| Crystal | Space group | System | Method | Remark | Total net spin on boron atoms [electrons] | Total net spin on hydrogen atoms [electrons] | Total net spin on magnesium atoms [electrons] | Total net spin on nitrogen atoms [electrons] |
|---|---|---|---|---|---|---|---|---|
| BN | F-43m | Mg on B's site next to interstitial H, charge -1, spin 1/2, about C3v symmetry | r2SCAN on HSE06 geometries | this charge is never the stable one | 0.10 | 0.50 | 0.01 | 0.38 |